{"compound": "LaPdAuZn", "space_group": "R3m", "method": "SevenNet-l3i5 (machine-learned potential)", "E_form [eV atom⁻¹]": -0.73}
{"compound": "Ti6NbMo2Ni3", "space_group": "Cmmm", "method": "r2SCAN", "E_form [eV atom⁻¹]": -0.22}
{"compound": "Mg2Ga", "space_group": "P4/nmm", "observed": "Mg2Ga (P-62c): formation enthalpy -35.1 kJ/mol (referred to solid Mg and solid Ga)", "method": "LAK", "E_form [eV atom⁻¹]": -0.06}
{"compound": "CaIrCoSi2", "space_group": "I-4m2", "method": "LDA", "E_form [eV atom⁻¹]": -0.86}